Computed values

Crystal; Case; Method; Remark; Result
splitting of surface-bound Ni(CH2CHCH2)2 into adsorbed Ni(CH2CHCH2)(CH2CHCH) and one hydrogen adatom on the silicon-terminated (111) face of NiSi2 precovered with 5.2 iodine atoms per square nanometer; surface cell area 1.15 nm²; harmonic transition-state theory on RPBE//rev-vdW-DF2; may be too fast, as any rise to the separated fragments isn't counted; log10 of the probability of reaction per impinging gas molecule at 300 °C, provided the layer does not block it -19.3
reaction Ni(dmap)2* → Ni(dmap)* + dmap* on Ni/Si-terminated NiSi(111) precovered with 10.4 O per nm²; 1.54 nm² cell, dmap: 1-dimethylamino-2-propoxide; harmonic transition-state theory on RPBE//rev-vdW-DF2; "the layer has a lower arrangement that the search missed; the barrier may be far too high, as the path may not begin at the reactant's lowest pose; the surface itself rearranges; counts from the reactant's rearranged layer; the top may be too high, as its layer is in a higher form than the reactant's; may include a further rebuilding of the surface; a lower path may have been missed; any barrier to entering the layer is left out"; log10 of the probability of reaction per impinging gas molecule at 300 °C, provided the layer does not block it -12.1
reaction Al(CH3CH(CH2)CH3)3* → Al(CH3CH(CH2)CH3)2* + CH3CH(CH2)CH3* on Al-terminated RuAl(100) precovered with 6.2 CO per nm²; surface cell area 1.61 nm²; harmonic transition-state theory on rev-vdW-DF2; "this method missed its lab check on clean surfaces' barriers; the barrier may be far too high, as the path may not begin at the reactant's lowest pose; the layer rearranges into a higher form than its reference, and a lower one may exist; any barrier to entering the layer is left out; only an estimate, as no saddle converged; may be too fast, as any rise to the separated fragments isn't counted"; log10 of the probability of reaction per impinging gas molecule at 300 °C, provided the layer does not block it -3.9
*HCHO → *HCO + *H on PF3*-precovered Rh(111), 3.0 PF3* nm⁻²; surface cell area 1.01 nm²; harmonic transition-state theory on RPBE//rev-vdW-DF2; any barrier to entering the layer is left out; log10 of the probability of reaction per impinging gas molecule at 300 °C, provided the layer does not block it -3.0
reaction Nb(CH3)3Cl2* → Nb(CH3)3Cl* + Cl* on Si-terminated NbSi2(10-12) precovered with 7.8 Cl per nm²; surface cell area 1.53 nm²; harmonic transition-state theory on rev-vdW-DF2; "this method missed its lab check on clean surfaces' barriers; the layer has a lower arrangement that the search missed; the surface itself rearranges; the layer rearranges into a higher form than its reference, and a lower one may exist; may be too fast, as any rise to the separated fragments isn't counted"; log10 of the probability of reaction per impinging gas molecule at 300 °C, provided the layer does not block it -33.8
Ir(CH2CHCH2)(CO)3* dissociation to Ir(CH2CHCH)(CO)3* + H* on O/Ir(211) with 7.7 O atoms/nm²; surface cell area 1.82 nm²; harmonic transition-state theory on optB88-vdW//rev-vdW-DF2; "the same calculation in rev-vdW-DF2 missed its lab check on clean surfaces' barriers; a lower path, on which other bonds change too, may exist; the path may rise further; only an estimate, as no saddle converged; may be too fast, as any rise to the separated fragments isn't counted"; log10 of the probability of reaction per impinging gas molecule at 300 °C, provided the layer does not block it 0.0
the reaction NiCp(NO)* → Ni(Cp)* + NO* on Al/Ni-terminated NiAl(110) precovered with 4.3 C2H5 per nm²; 0.94 nm² cell; harmonic transition-state theory on r2SCAN+rVV10//rev-vdW-DF2; "the same calculation in rev-vdW-DF2 missed its lab check on clean surfaces' barriers; the barrier may be too high, as the path starts above the reactants' lowest state; the layer rearranges into a higher form than its reference, and a lower one may exist; may be too fast, as any rise to the separated fragments isn't counted"; log10 of the probability of reaction per impinging gas molecule at 300 °C, provided the layer does not block it 0.0
reaction chd* → cyclo[CH2CHCHCHCHCH]* + H* on Mo(110) precovered with 2.9 (CH3)3CN per nm²; 1.75 nm² cell, chd: 1,3-cyclohexadiene; harmonic transition-state theory on RPBE//rev-vdW-DF2; "any barrier to entering the layer is left out; may be too fast, as any rise to the separated fragments isn't counted"; log10 of the probability of reaction per impinging gas molecule at 300 °C, provided the layer does not block it -19.1
CH3CH2I* → CH2CH2I* + H* on Ru(0001) at a MeCp precoverage of 1.9 nm⁻²; surface cell area 1.59 nm²; harmonic transition-state theory on r2SCAN+rVV10//rev-vdW-DF2; "the same calculation in rev-vdW-DF2 missed its lab check on clean surfaces' barriers; any barrier to entering the layer is left out; the saddle is mainly another motion than the bond's breaking; further bonds break past the saddle"; log10 of the probability of reaction per impinging gas molecule at 300 °C, provided the layer does not block it 0.0
reaction ScCp2Cl* → ScCp2* + Cl* on Al/Sc-terminated Al3Sc(111) precovered with 10.3 Sc per nm²; surface cell area 2.03 nm²; harmonic transition-state theory on RPBE//rev-vdW-DF2; "the program warned about an electronic state; may be too fast, as any rise to the separated fragments isn't counted"; log10 of the reactive sticking coefficient at 300 °C 0.0
SiCl4* → SiCl3* + Cl* step on Co/Si-terminated CoSi(100) carrying 1.3 preadsorbed N,N'-diisopropylacetamidinate (iPr-amd) ligands per nm²; 1.56 nm² cell, iPr-amd: N,N'-diisopropylacetamidinate; harmonic transition-state theory on RPBE//rev-vdW-DF2; "any barrier to entering the layer is left out; DFT didn't follow the whole path; may be too fast, as any rise to the separated fragments isn't counted"; log10 of the probability of reaction per impinging gas molecule at 300 °C, provided the layer does not block it -21.6
the reaction RhCl3* → RhCl2* + Cl* on Al/Rh-terminated RhAl(110) precovered with 11.9 H per nm²; 1.01 nm² cell; harmonic transition-state theory on rev-vdW-DF2; "this method missed its lab check on clean surfaces' barriers; any barrier to entering the layer is left out; may be too fast, as any rise to the separated fragments isn't counted"; log10 of the probability of reaction per impinging gas molecule at 300 °C, provided the layer does not block it 0.0
surface step SiH3Cl* → SiH3* + Cl* on the Ni termination of δ-Ni2Si(100) (cell axes b < a < c) covered beforehand with 5.7 CO per nm²; surface cell area 1.05 nm²; harmonic transition-state theory on rev-vdW-DF2; "this method missed its lab check on clean surfaces' barriers; the barrier may be too high, as the path starts above the reactants' lowest state; the layer rearranges into a higher form than its reference, and a lower one may exist; no saddle was found on the path"; log10 of the probability of reaction per impinging gas molecule at 300 °C, provided the layer does not block it -0.1
elementary step Co(CO)3(NO)* → Co(CO)3* + NO* on CoAl(110) (Al/Co termination) precovered with 2.2 CH3CH(CH2)CH3 per nm²; surface cell area 0.91 nm²; harmonic transition-state theory on rev-vdW-DF2; "this method missed its lab check on clean surfaces' barriers; the layer rearranges into a higher form than its reference, and a lower one may exist; the barrier may be far too high, as the top wasn't joined to the reactant; no saddle, as the path falls straight to the products; may be too fast, as any rise to the separated fragments isn't counted"; log10 of the probability of reaction per impinging gas molecule at 300 °C, provided the layer does not block it 0.0
reaction Ti(CH3)2Cp2* → Ti(CH3)2(Cp)* + (Cp)* on Si-terminated C54-TiSi2(111) precovered with 8.8 Cl per nm²; surface cell area 1.82 nm²; harmonic transition-state theory on r2SCAN+rVV10//rev-vdW-DF2; "the same calculation in rev-vdW-DF2 missed its lab check on clean surfaces' barriers; the barrier may be far too high, as the path may not begin at the reactant's lowest pose; the surface itself rearranges; counts from the reactant's rearranged layer; the top may be too high, as its layer is in a higher form than the reactant's; may include a further rebuilding of the surface; a lower path may have been missed; only an estimate, as no saddle converged; may be too fast, as any rise to the separated fragments isn't counted"; log10 of the probability of reaction per impinging gas molecule at 300 °C, provided the layer does not block it -17.9
the reaction TiF4* → TiF3* + F* on Al-terminated γ-TiAl(110) precovered with 8.8 CH3 per nm²; 1.37 nm² cell; harmonic transition-state theory on optB88-vdW//rev-vdW-DF2; "the same calculation in rev-vdW-DF2 missed its lab check on clean surfaces' barriers; the layer has a lower arrangement that the search missed; the barrier may be too high, as the path starts above the reactants' lowest state; the surface itself rearranges; the layer rearranges into a higher form than its reference, and a lower one may exist; the search may have missed a lower arrangement of the layer; may include a further rebuilding of the surface; the layer is metastable; any barrier to entering the layer is left out; may be too fast, as any rise to the separated fragments isn't counted"; log10 of the probability of reaction per impinging gas molecule at 300 °C, provided the layer does not block it -2.6